Formula & Space group & Theory & Remark & E − E_pyrite [meV atom⁻¹] \\
\hline
hexagonal tin ditelluride & P6₃/mmc & HSE & doubtful: it includes the strain energy of another functional's geometry & 117.0 \\
NiSe2 & P63/mmc & LDA (VWN) & doubtful: it includes the strain energy of another functional's geometry & 152.3 \\